{"formula": "Si(100)-(2×1), with one OH and one H on each dimer, and every OH on the same side of the row", "case": "Si atom (in Cl4Si2; bonded to 3 Cl and Si) of the adsorbed product of the step O-H* + O-Si(SiCl3)Cl2* → (O)2Si(SiCl3)Cl* + HCl (earlier: Si2Cl6 binds at O-H and loses Cl as HCl; SiCl3 = trichlorosilyl), coverage 0.85 per nm²", "xc": "r²SCAN ΔSCF on r²SCAN+rVV10 geometries", "remark": "its lab check passed, but had no case like this; the surface is metastable, as it has a lower form; the product may have lower forms", "Si 2p3/2 core-level binding energy (CLBE, from the surface's pre-adsorption vacuum level, aligned to one measured peak) [eV]": 107.41, "binding energy offset of the silicon 2p3/2 photoemission peak from the substrate's own peak [eV]": 3.84, "Si 2p3/2 BE shift from the substrate line (initial-state part only) [eV]": 2.24, "relaxation contribution to the Si 2p3/2 chemical shift with respect to the substrate peak [eV]": 1.60}
{"formula": "TiN", "sg": "Fm-3m", "case": "B step (close-packed, with a triangular microfacet) on the Ti-ended (111) surface, unreconstructed, one layer high, from the vicinal (332) surface with terraces 13.8 Å wide, lowest-energy edge termination in PBEsol at midway chemical potentials, whose least coordinated atom is Ti with 3 neighbours, with 0.67 more N atoms per period than the crystal and its terraces would have, for the N atom with 4 neighbours within 2.53 Å", "xc": "PBEsol", "atomic shift from the bulk-truncated position perpendicular to the vicinal plane (positive toward the vacuum) [Å]": -0.07, "mean signed deviation of bond lengths from their bulk values [%]": -4.5}
{"formula": "bimolecular oxidative-addition reaction between Ir(CH2CHCH2)(CO)2(g) and CH4(g) producing IrH(CH2CHCH2)(CH3)(CO)2(g)", "xc": "ωB97X-D3(BJ)", "q(Ir) (Hirshfeld, reactant 1) [e]": 0.00, "internuclear distance of the reacting C–H bond in the second reactant [Å]": 1.10, "MBO(C–H) for the reacting bond in the second reactant": 1.00, "Hirshfeld charge on C in the second reactant [e]": -0.17}
{"formula": "hydroxylated anatase TiO2(001), with 4.7 terminal OH per nm²", "case": "N atom (bonded to 2 H and C, and to Ti of the surface) of intact adsorbed BuNH2, coverage 0.78 per nm²", "xc": "PBEsol ΔSCF on r²SCAN+rVV10 geometries", "remark": "not checked against measurements; the real surface's full reconstruction is left out; at best metastable, as a reacted form is lower", "core-level N 1s binding-energy shift (relative to N bonded to 2 H and C in gaseous BuNH2) [eV]": 0.49}
{"formula": "ordered Hf0.5Zr0.5O2", "sg": "Pc, monoclinic", "case": "N_{O}, on the O site with 2 Hf + 1 Zr neighbours at a mean 2.11 Å, net spin 1 μB at charge 0 and 0 μB at charge -1, in a metastable form at charge -1", "xc": "r2SCAN", "remark": "one charge is never the lowest (negative U); such barriers missed their lab check, and real ones can be far lower", "ΔEb for electron capture, q = 0 (classical, from potential energy curves along the configuration coordinate) [eV]": 0.78, "non-radiative electron-capture barrier by Marcus theory, starting from charge state 0 [eV]": 0.74}
{"formula": "amorphous InGaO_x (In/Ga = 2/1)", "case": "In atom (bonded to 5 O; to 6 O without the defect; 2.65 Å from the defect) at an O vacancy (charge +2; the missing O was bonded to 2 In and 1 Ga; nearest metals Ga at 2.6 Å, In at 2.6 Å, In at 2.8 Å, In at 3.2 Å and In at 3.4 Å)", "xc": "LAK on r²SCAN geometries", "remark": "such values missed their lab check, which had only other elements; a learned potential made the glass; includes a lasting rearrangement of the glass", "C_Q (e²qQ/h) of ¹¹⁵In [MHz]": 261}
{"formula": "pristine monoclinic ZrO2(-111)", "case": "surface O atom (bonded to 2 Zr, and to Al of the adsorbate; level with the adsorbate-free surface's top heavy atom) beside intact adsorbed AlEt3, coverage 0.75 per nm²", "xc": "PBEsol ΔSCF on r²SCAN+rVV10 geometries", "remark": "its lab check passed, but had no case like this", "O 1s core-level binding energy (CLBE, from the surface's pre-adsorption vacuum level, aligned to one measured peak) [eV]": 535.06, "binding energy offset of the oxygen 1s photoemission peak from the substrate's own peak [eV]": -0.28}
{"formula": "the reaction Ru(cymene)(chd)* → Ru(chd)* + cymene* on Ru(10-15) precovered with 5.9 CO per nm²", "case": "1.69 nm² cell, chd: 1,3-cyclohexadiene, cymene: p-cymene", "xc": "harmonic transition-state theory on rev-vdW-DF2", "remark": "this method missed its lab check on clean surfaces' barriers; an adsorbate's ring lies on the surface, and has nearly left its metal; the barrier may be too high, as the path starts above the reactants' lowest state; only an estimate, as no saddle converged; may be too fast, as any rise to the separated fragments isn't counted", "base-10 logarithm of the forward reaction rate constant in s⁻¹ at 200 °C": -2.6, "base-10 logarithm of the forward reaction rate constant in s⁻¹ at 300 °C": 0.2, "base-10 logarithm of the forward reaction rate constant in s⁻¹ at 400 °C": 2.2}
{"formula": "alpha-quartz SiO2", "sg": "P3221", "case": "Al on Si's site next to Sn on Si's site, charge 0, spin 1/2, about C1 symmetry", "xc": "DD-PBE0 on HSE06 geometries", "remark": "HSE06, which gave the structure, may spread the hole too far", "net spin magnetization summed over all Al sites [electrons]": -0.01, "net spin magnetization summed over all O sites [electrons]": 1.02, "net spin magnetization summed over all Si sites [electrons]": 0.00, "net spin magnetization summed over all Sn sites [electrons]": -0.01}
{"formula": "MoF5/SiHCl3/H2 thermal ALD of MoSi2 on Mo/Si-terminated tetragonal MoSi2(110)", "case": "doses: 10 Pa for 2 s then 100 Pa for 10 s then 100 Pa for 10 s, with 5 s purges", "xc": "a mean-field microkinetic model on RPBE//rev-vdW-DF2 (worse than guessing on published processes)", "remark": "this model missed its lab check; growth from the precursor alone may be false; some by-products' volatility is assumed; no growth of MoSi2; that may be false, as this functional puts deposition too far uphill", "net number of Mo atoms deposited per unit area per cycle at 100 °C [atoms/nm²]": 0.00, "net number of Si atoms deposited per unit area per cycle at 100 °C [atoms/nm²]": 0.00, "net number of Mo atoms deposited per unit area per cycle at 200 °C [atoms/nm²]": 0.00, "net number of Si atoms deposited per unit area per cycle at 200 °C [atoms/nm²]": 0.00}
{"formula": "reaction Rh(CH2CHCHCH2)(Cp)* + O* → Rh(CH2CHCHCH2)* + cyclo[CH(O)CHCHCHCH]* on Rh(100)", "xc": "harmonic transition-state theory on rev-vdW-DF2", "remark": "this method missed its lab check on barriers; an adsorbate's ring lies on the surface, and has nearly left its metal; only an estimate, as no saddle converged", "log10 k_fwd (s⁻¹ per site, unit coverages) at 200 °C": -4.7, "log10 k_fwd (s⁻¹ per site, unit coverages) at 300 °C": -1.6, "log10 k_fwd (s⁻¹ per site, unit coverages) at 400 °C": 0.5}
{"formula": "OH/H-terminated AlN(10-10) (one OH on each surface Al, one H on each surface N)", "case": "band of the bend of OH bonded to Al and Hf (the lower in wavenumber of 2 such; one mode per cell) at the reacting site after the step O-H* + HfCl4 → O-HfCl3* + HCl, 0.9 nm² cell", "xc": "rev-vdW-DF2", "remark": "not checked against measurements; the product may have lower forms; less sure, as it couples to atoms that were held", "IR intensity per cell with the field normal to the surface [km/mol]": 0.5}
{"formula": "amorphous oxide with a metal composition of In:Ga:Zn = 5:1:3", "case": "Zn atom (bonded to 4 O; 2.86 Å from the defect) at an O vacancy (charge +2; the missing O was bonded to 2 In and 2 Zn; nearest metals In at 2.1 Å, Zn at 2.4 Å, In at 2.5 Å, Zn at 2.7 Å and Zn at 2.9 Å)", "xc": "HSE06 on r²SCAN geometries", "remark": "such values missed their lab check; a learned potential made the glass; includes a lasting rearrangement of the glass", "C_Q(⁶⁷Zn) [MHz]": 15.8}
{"formula": "amorphous oxide with a metal composition of In:Ga:Zn = 3:2:1", "case": "O atom (bonded to 3 In; 2.84 Å from the defect) at interstitial H (charge -1; as a hydroxyl; nearest metals Ga at 2.3 Å, In at 2.3 Å, In at 2.6 Å, In at 2.9 Å and Ga at 2.9 Å)", "xc": "LAK on r²SCAN geometries", "remark": "such values missed their lab check; a learned potential made the glass; it may ionize in a larger cell; metals trap two of the electrons, and in HSE06 such forms are almost never as stable as charge +1", "oxygen-17 quadrupolar coupling C_Q [MHz]": 5.06}
{"formula": "Hf on Si's site near the interface of pseudomorphic Si0.75Ge0.25 on Si(001)", "case": "2.0 Å into the Si from interface 1, at a site bonded to 4 Si", "xc": "HSE06", "remark": "one site in one model; one charge is only metastable; includes a wider rearrangement of the stack", "thermodynamic charge transition level ε(+2/0) referenced to the Si0.75Ge0.25 valence band maximum [eV]": -0.27, "Ec − E(+2/0), Si0.75Ge0.25 [eV]": 1.18, "thermodynamic transition level ε(+2/0) relative to the Si valence band maximum [eV]": -0.01, "separation of the Si conduction-band bottom from the +2/0 charge-state transition level, E_CBM − ε [eV]": 1.14}
{"formula": "one additional C atom incorporated in an amorphous WN matrix", "case": "in one cell, at the highest saddle of the easiest endless path, with nearby atoms W 1.92, N 1.94, W 1.98, W 2.14 Å away", "xc": "r2SCAN", "remark": "a learned potential made the glass", "C Bader charge [e]": -0.88, "approximate partial atomic volume of carbon [Å3]": 11.6, "largest shift in a host atom's position (one nitrogen atom) [Å]": 0.96}
{"formula": "the reaction AlH3I* + Cu* → AlH2I* + CuH* on Al/Cu-terminated η2-CuAl(001) (axes b < c < a)", "xc": "optB88-vdW//rev-vdW-DF2", "remark": "the same calculation in rev-vdW-DF2 missed its lab check; the saddle is only one stage's, and another may be higher; DFT didn't follow the whole path", "reaction barrier referenced to the separately adsorbed reactants [eV]": 0.75}
{"formula": "aqueous cleavage of the Si-O bond of Si(CH3)(OH)2-OSiH3 (a cluster model of a low-k organosilicate) by acetic acid", "case": "3 further explicit waters, etchant at 1 mol/L, associative path", "xc": "ωB97M-V/SMD//B3LYP-D4", "remark": "this method missed its lab check", "electronic energy ΔE of the prereaction complex referenced to the free reactants [kJ mol⁻¹]": -47.7, "electronic energy of TS1 (Si–O bond formation and H transfer) relative to the separated reactants [kJ mol⁻¹]": 23.8, "E_elec rel. to isolated reactants (INT, adduct) [kJ mol⁻¹]": 15.8, "TS2 electronic energy (Si-O bond breaks, vs. free reactants) [kJ mol⁻¹]": 22.2, "Eel(product complex) − Eel(separated reactants) [kJ mol⁻¹]": -15.9}
{"formula": "c-indium sesquioxide", "case": "H_{i}-N_{O}, net spin 1 μB at charge +3 and 0 μB at charge +2, in a metastable form at charge +3", "xc": "HISS", "remark": "it has rearranged away from the named sites; one charge is never the lowest (negative U); the pair isn't bound at some charges; one vibration describes it poorly; the host also self-traps holes; such barriers missed their lab check, and real ones can be far lower", "classical hole-capture energy barrier from the crossing of the configuration-coordinate curves, initial charge +2 [eV]": 0.03, "Marcus barrier for hole capture in charge state +2 [eV]": 0.02}
{"formula": "Si-doped InGaZnO4 (R3m, 4% of Zn sites, 4.9×10²⁰ cm⁻³)", "case": "crystal with Ga and Zn in separate layers, periodic array of neutral dopants, at the undoped r2SCAN lattice, site symmetry m, no spin-orbit coupling", "xc": "r2SCAN", "remark": "not checked against measurements", "height of the Fermi level above the conduction band bottom in the undoped crystal with the same free-electron density and a uniform neutralising background [eV]": 1.140}
{"formula": "GaP (F-43m) with Ge on 6.25% of the Ga sites (1.5×10²¹ cm⁻³)", "case": "periodic array of neutral dopants, at the undoped r2SCAN lattice, no spin-orbit coupling", "xc": "r2SCAN", "remark": "not checked against measurements; the mass is rough, as the band is strongly mixed", "folding-corrected band slope dE/dk at the Fermi surface relative to the undoped band's": 0.93}
{"formula": "reaction Si2H6* → 2 SiH3* on Si-terminated IrSi(011) (axes b < a < c) precovered with 8.9 Cl per nm²", "case": "1.57 nm² cell", "xc": "RPBE//rev-vdW-DF2", "remark": "not checked against measurements", "ΔEr (each adsorbed species calculated separately) [eV]": -0.69}
{"formula": "WC", "sg": "P-6m2", "case": "La migration by the vacancy mechanism, on W's site, paired with a vacancy of W", "xc": "r2SCAN", "net Bader charge of the La atom in the transition state [e]": 1.30, "magnetic moment of La at the transition state [μB]": 0, "transition-state relaxation volume [Å3]": 11.2, "closest La-C contact in the saddle-point configuration [Å]": 2.30, "closest La-W contact in the saddle-point configuration [Å]": 2.88}
{"formula": "(CH3)3CNH2(ads) on HfN(100) with Hf/N termination", "xc": "RPBE//rev-vdW-DF2", "remark": "the same calculation in rev-vdW-DF2 missed its lab check", "E_ads (negative if bound) [eV]": -0.29, "formation energy (gas-phase references: CH4, NH3, H2) [eV]": 3.04}